Simulation summary

At the PBE+D3(BJ) level, the (110) surface of Heusler LuCu2In in Fm-3m (4.6 Å film) (remark: doubtful: it includes the strain energy of another functional's geometry) shows a specific surface energy of 1.67 J m-2. According to PBE, the SC16 gallium arsenide(001) surface (film thickness 10.6 Å) has an ionization potential (IP) of 4.78 eV. In experiments on GaAs (F-43m), the ionisation energy is 5.58 eV ((001) face, c(4x4) reconstruction, work function plus Fermi level position 0.73 eV). At the r2SCANh+D4 level, neutral Cd on the Te site (Cd_Te) in ordered CdTe₀.₅Se₀.₅ in C222, #21 (32-atom supercell under -3.6% (110) biaxial strain ({100} of the parent cubic lattice)) shows a calculated widest DOS gap near the Fermi level E_F of 1.462 eV and a calculated energy gap between occupied and unoccupied states of 1.462 eV. According to PET-OMAD-S+D3(BJ) (machine-learned potential), Hf2SnS6 in C2/m has a polycrystalline shear modulus in the Voigt-Reuss-Hill approximation of 29.02 GPa, a Young's modulus (Voigt–Reuss–Hill average) of 71.84 GPa and a ν_VRH of 0.238. According to PW91, the (010) surface of BaAu2PbO4 in C2/m (3.8 Å film) has an ionization potential (IP) of 5.24 eV. At the r²SCAN level, the vacancy-ordered double perovskite cesium tellurium iodide(111) surface (film thickness 13.4 Å) shows a mean nearest-neighbour distance of 3.208 angstrom, a slab thickness d between the centres of the outermost atoms of 10.29 angstrom and a min. internuclear distance of 2.947 angstrom. According to PBEsol, ordered TiGe₀.₅Si₁.₅ in C2, #5 has a cell parameter a of 4.816 angstrom, a unit-cell parameter b of 8.271 angstrom, a lattice parameter c of 4.913 angstrom, a density of 4.917 g/cm^3, a mean nearest-neighbour distance of 2.546 angstrom and a conventional unit cell angle β of 119.3 deg. At the r²SCAN level, Ti₃CoPd₂Ge₃ in Amm2, #38 shows a formation energy per atom of -0.65 eV/atom. At the RPBE level, ordered In₀.₅Al₀.₂₅Ga₀.₂₅As₀.₇₅Sb₀.₂₅ in Pm, #6 shows a calculated energy gap between occupied and unoccupied states of 0.017 eV. At the r²SCAN level, the ordered In₀.₆Al₀.₄As₀.₄Sb₀.₆(100) surface in Imm2, #44 (film thickness 6.7 Å) shows an electron affinity χ of 4.65 eV. At the PBE level, a neutral Ge vacancy (V_Ge) in zinc blende Si₀.₅Ge₀.₅ in F4̄3m, #216 (Ge-rich limit, 32-atom supercell) (remark: doubtful: it includes the strain energy of another functional's geometry) shows an E_form of 3.42 eV. According to LDA, the (001) surface of Zr2Ag in I4/mmm (18.2 Å film) has a WF of 4.00 eV. At the TPSS level, SnCdSe₂ in P4/mmm, #123 shows an average DOS within approximately ±0.4 eV of the Fermi level of 0.174 states/eV per atom. At the LDA level, an atomically thin sheet of ScGeSbTe₄ in R3m, #160 (1L nanosheet) (remark: doubtful) shows an electron affinity χ of 4.62 eV. At the WC level, In replacing Ge (In_Ge) in ordered Si₀.₈₇₅Ge₀.₁₂₅ in Cm, #8 (substitution level 1/4) (remark: doubtful) shows a net spin magnetization integrated over the cell of 0.000 μ_B and a maximum site-projected spin moment of 0.000 μ_B. At the revPBE level, Ba substituting for Cs in CsCdF3 in R-3m (under +3% of biaxial strain in the (111) plane (on the ordered crystal's own axes), 1 in 8) shows a calculated widest DOS gap near the Fermi level E_F of 3.227 eV and a calculated energy gap between occupied and unoccupied states of 0.000 eV.